Calculated properties

alpha-Al2O3 (space group R-3c), Ga–H defect pair (Ga_Al–H_i), charge 0, spin 1/2, about C3 symmetry, nucleus: Al with 6 O at 1.85 to 1.98 Å, 3.67 Å from the atom with the most spin, mean of 3 alike, the higher in isotropic coupling's size of 2 such
functional: HSE06
remark: this charge is never the stable one; the isotropic part lacks core polarization
smallest-magnitude principal value of the ²⁷Al hyperfine tensor: 4.13 MHz
intermediate-magnitude principal value of the ²⁷Al hyperfine tensor: 4.31 MHz
²⁷Al principal hyperfine constant Aii (largest in magnitude): 6.19 MHz